Simulation summary

We ran HSE on a Se substitutional on O in cubic scandium oxide (space group Ia-3) (remark: this charge state isn't settled) and found that its distance from the Se atom to its nearest neighbour, Sc (charge 0) is 2.38 Å, its displacement of the Se atom from the lattice site (charge 0) is 0.40 Å, its distance from the Se atom to its nearest neighbour, Sc (charge -2) is 2.39 Å and its displacement of the Se atom from the lattice site (charge -2) is 0.38 Å.